α-quartz silica, Al_Si–F_O, charge +1, spin 1/2, about C1 symmetry, nucleus: O with 1 Si at 1.65 Å and 1 Al at 1.72 Å, with the most spin | DD-PBE0 on HSE06 geometries (remark: HSE06, which gave the structure, may spread the hole too far) | ¹⁷O hyperfine coupling (Axx + Ayy + Azz)/3: -50.4 MHz | anisotropic ¹⁷O hyperfine coupling constant b (A∥ = a + 2b): -101 MHz | net spin within the atom's Voronoi cell: 0.631 electrons